Simulation summary

We ran r²SCAN+rVV10 on the reaction [C11H19O2]* + HfCl4 → Cl* + [C11H19O2]HfCl3 at a full inhibitor layer of 2,2,6,6-tetramethyl-3,5-heptanedione (enol) (bound by Hthd + NH2* → C11H19O2* + NH3; 1.7 per nm²), less one molecule per cell, on a-Si3N4 with 4.3 NH2/nm² and 4.3 NH/nm² (1.16 nm² cell) (remark: one patch of a glass that a learned potential made; the reference layer relaxed to a lower form; the slab has a lower form) and found that its qB(reacting Si, TS) from Bader charge analysis is 3.13 e, its qB(reacting O, TS) from Bader charge analysis is -1.39 e, its qB(reacting Hf, TS) from Bader charge analysis is 2.55 e and its qB(reacting Cl, TS) from Bader charge analysis is -0.71 e.
When the reaction MoF6 → MoF5* + F* at a full inhibitor layer of ethanol (bound by EtOH + OH* → C2H5O* + H2O; 3.4 per nm²) on amorphous SiO2 with 4.1 OH per nm² (1.45 nm² cell) is calculated with r²SCAN+rVV10 (remark: one patch of a glass that a learned potential made; the slab has a lower form), the qB(reacting Si, TS) from Bader charge analysis is 3.35 e, the qB(reacting O, TS) from Bader charge analysis is -1.56 e, the qB(reacting Mo, TS) from Bader charge analysis is 3.18 e and the qB(reacting F, TS) from Bader charge analysis is -0.68 e.
We ran r²SCAN+rVV10 on the reaction Si-H* + MoO2Cl2 → Si-MoO2Cl* + HCl (ligand exchange on a hydrogen-ended surface) on 4H-SiC(0001), with one H on each top Si atom (0.98 nm² cell) (remark: on the hexagonally stacked one of this polytype's two terraces; the saddle covers only part of the step) and found that its net charge of the reacting Si atom from Bader analysis of the transition state is 2.86 e, its net charge of the reacting H atom from Bader analysis of the transition state is -0.56 e, its net charge of the reacting Mo atom from Bader analysis of the transition state is 2.43 e and its net charge of the reacting Cl atom from Bader analysis of the transition state is -0.50 e.